Calculated properties

## CrFe2 in Fmmm
PET-OMat-S (machine-learned potential) results
remark: not the ground state
cell volume per atom: 11.4 A^3/atom

## HfZrO4 in Cmmm, (100) surface, 13.7 Å film
AM05 results
IP: 7.18 eV

## In2Ga3AlP6 in Pm
GFN1-xTB (tight binding) results
S-wave velocity of the polycrystalline material: 2.923 km s⁻¹
Debye temperature from elastic wave velocities: 340.6 K

## Ge4SSe3 in Pmc2_1, freestanding sheet, 1L nanosheet
rev-vdW-DF2 results
energy of cleavage: 0.48 J/m^2

## Se2SiO6 in P21/c, (010) surface, 6.5 Å film
DFT (PBEsol) results
remark: doubtful: it includes the strain energy of another functional's geometry
surface energy γ: 1.11 J/m^2

## SnSi5N8 in Pm, O_N (site 4 of 8), dopant: O, 6.25%
HSEsol results
calculated largest energy gap near the Fermi level: 2.001 eV
calculated HOMO-LUMO gap: 1.026 eV
net magnetic moment of the simulation cell (spin only): 0.981 Bohr magnetons
largest on-site spin moment: 0.289 Bohr magnetons

## α-CsHF2, neutral V_Cs, 32 atoms per supercell, pure elements as reference
DFT (PBE) results
defect formation enthalpy ΔH_f: 6.36 eV

## ThRu2Ge2 in I4/mmm, As_Ge, 1 of 10 replaced
r²SCAN+rVV10 results
average DOS within approximately ±0.4 eV of the Fermi level: 0.422 states/eV per atom

## CeNi2SiGe in I4mm
DFT (PBE) results
formation energy: -0.74 eV per atom

## 4H-GaSe
PBE+D3(BJ) results
CBM effective mass: 0.11 mₑ
measured: GaSe (hexagonal, P63/mmc): electron mass = 0.5 m_e (in the basal plane)

## Ag2ClBr(11-20) surface in R-3m, d_slab = 6.1 Å
HSE06@PBE results
conduction band minimum below the vacuum level: 4.49 eV

## LaCu2Ge2 in I4/mmm
DFT (PBE) results
average DOS within approximately ±0.4 eV of the Fermi level: 0.285 states/eV per atom